Computed values

Cu2GaAlSe4 in I-4 by DFT (r2SCAN) => mass density 5.16 g/cm3, E_hull (compound itself excluded from the hull) 1 meV/atom, E_coh 3.70 eV atom⁻¹
lithium indium niobium fluoride LiIn7Nb8F48 in R-3 by DFT (r2SCAN) => net magnetic moment μ 0.00 μ_B/atom
sodium cadmium selenide Na2CdSe2 in Ibam by r2SCAN+rVV10 => cell volume per atom 25.5 Å³ per atom
intermetallic Y5Pt3 in P6_3/mcm by r2SCAN+rVV10 => formation energy from the elements -1.03 eV atom⁻¹
Ag2MgGeS4 in Pc, (010) surface by DFT (r2SCAN) (remark: on (010), next to Mg and S) => Ea(H2(g) dissociative adsorption, r2SCAN) 1.266 eV, dissociation barrier of adsorbed H2 (r2SCAN) 1.38 eV, DFT-r2SCAN transition-state energy for bond cleavage in H2 1.27 eV, adsorption energy ΔE_ads of H2 dissociated into neighboring fragments, calculated with r2SCAN 1.18 eV
Cs3As5O9 in P31m, germanium replacing arsenic by r2SCAN, against HSE06's band edges => donor ionization energy 2.08 eV, deepest defect transition level, from the nearer of the VBM and CBM 2.08 eV, dopant acceptor ionization energy EA − EV 2.37 eV
indium hafnium bromide In2HfBr6 in R-3 by r2SCAN+rVV10 => net magnetic moment μ 0.00 μ_B/atom
magnesium zinc sulfide Mg2ZnS3 in Cmc2_1 by DFT (r2SCAN) => mass density 2.70 g/cm3, E_hull (compound itself excluded from the hull) 22 meV/atom, E_coh 3.71 eV atom⁻¹
(310)-oriented Pb2TeO5 surface in C2/c by r2SCAN+rVV10 (remark: perhaps lowered by a distortion) => surface energy 0.68 J m⁻²
ordered Sr0.75Ca0.25S in Cmmm by a fit to the RPA's screening (on r2SCAN's bands) => reciprocal screening length 1.26 Å⁻¹
titanium nitride Ti6N in R-3 by DFT (r2SCAN) => bulk modulus B 140 GPa
scandium nickel germanide ScNi2Ge3 in I4/mmm by DFT (r2SCAN) => mass density 6.80 g/cm3, E_hull (compound itself excluded from the hull) 31 meV/atom, E_coh 4.66 eV atom⁻¹, DOS at the Fermi level 0.48 per eV per atom